MACE-MPA-0 (machine-learned potential) predicts that Li3Al2GaO6 (Cm) has a G_VRH of 43.78 GPa, an aggregate Young's modulus Y (VRH) of 112.1 GPa, a maximum zone-centre vibrational frequency of the computational cell of 850.6 cm^-1, a ΔH_mix relative to LiAlO2 (R3m) and LiGaO2 (R3m) of -5.927 meV per atom, a VRH Poisson's ratio of 0.281 and a longitudinal sound velocity vl (polycrystalline) of 6.797 km s⁻¹.
SevenNet-0 (machine-learned potential) gives neutral tantalum on the cobalt site in TiTaFeCo (F-43m) (32-atom host supercell, chemical potentials taken from the elemental phases) a ΔEf of 1.33 eV.